Computed values

Ru₆Nb₂TaTi₃ (space group P3̄m1, no. 164), neutral missing Ru atom (next to 4 Nb and 4 Ti), 36-atom cell | optB86b-vdW | electronic DOS in a window of about ±0.4 eV centered on the Fermi energy: 0.923 states/eV per atom
LiPVO₄F (space group P1̄, no. 2) | GGA-PBEsol | electronic DOS in a window of about ±0.4 eV centered on the Fermi energy: 0.391 states/eV per atom | spin polarization near E_F: 100 % | largest local magnetic moment (spin contribution): 1.645 μ_B
W₃TaS₄Se₄ (space group Cm, no. 8) | OFR2 | electronic DOS in a window of about ±0.4 eV centered on the Fermi energy: 0.275 states/eV per atom
ZnNiY₂ (space group Fm3̄m, no. 225), Cu replacing Ni, 12.5% Cu | HSE | electronic DOS in a window of about ±0.4 eV centered on the Fermi energy: 0.545 states/eV per atom
TiZr₅N₆ (space group P3̄m1, no. 164) | LDA | electronic DOS in a window of about ±0.4 eV centered on the Fermi energy: 0.345 states/eV per atom
Ir₃Ti₂Ca (space group P4/mmm, no. 123), neutral native Ir interstitial, 54-atom cell | GGA-PBEsol (remark: doubtful) | electronic DOS in a window of about ±0.4 eV centered on the Fermi energy: 0.574 states/eV per atom
TiSn₂Te₃Se₃ (space group P1, no. 1) | r2SCAN+rVV10 | electronic DOS in a window of about ±0.4 eV centered on the Fermi energy: 0.504 states/eV per atom
Sn₃Ag₄Ba₂Ge (space group Amm2, no. 38) | optB88-vdW | electronic DOS in a window of about ±0.4 eV centered on the Fermi energy: 0.392 states/eV per atom
Al₂CuO₄ spinel | v2-sregTM | electronic DOS in a window of about ±0.4 eV centered on the Fermi energy: 0.439 states/eV per atom | spin polarization near E_F: -90.32 % | largest local magnetic moment (spin contribution): 0.663 μ_B
Ti3Cr5 (space group Im-3m) | mTASK (remark: doubtful) | electronic DOS in a window of about ±0.4 eV centered on the Fermi energy: 1.117 states/eV per atom | spin polarization near E_F: -40.07 % | largest local magnetic moment (spin contribution): 3.405 μ_B
Bi₂VZr₃Hf₃ (space group P31m, no. 157), Ti replacing Zr, 1 in 9 | HSE (remark: doubtful: the cells may differ in a second way, such as a distortion that only some of them made, so their differences needn't come from the stated change) | electronic DOS in a window of about ±0.4 eV centered on the Fermi energy: 0.493 states/eV per atom
NiNbGe (space group I4/mmm, no. 139), Ga replacing Ge, 1 in 10 | GGA-PBEsol | electronic DOS in a window of about ±0.4 eV centered on the Fermi energy: 0.638 states/eV per atom